{"compound": "hexagonal wurtzite Zn0.67Mg0.33O with 2.08% anion-site S doping", "system": "zero external stress, random alloy modelled by one Zn32Mg16O47S SQS, no domain walls", "method": "DFT-r2SCAN", "remark": "not checked against measurements", "elastic stiffness C11 [GPa]": 203, "elastic stiffness C12 [GPa]": 117, "elastic stiffness C13 [GPa]": 103, "elastic stiffness C33 [GPa]": 193, "elastic stiffness C44 [GPa]": 43}
{"compound": "polar orthorhombic (Pca21) HfO2 with uncompensated vacancies on 1.56% of the O sites", "system": "stress-free, Hf32O63 cell, single domain, axis 1 the long one and 3 along the polarization as counted from fluorite", "method": "DFT-PBEsol", "remark": "not checked against measurements", "elastic stiffness C11 [GPa]": 391, "elastic stiffness C22 [GPa]": 392, "elastic stiffness C33 [GPa]": 375, "elastic stiffness C23 [GPa]": 128, "elastic stiffness C13 [GPa]": 119, "elastic stiffness C12 [GPa]": 155}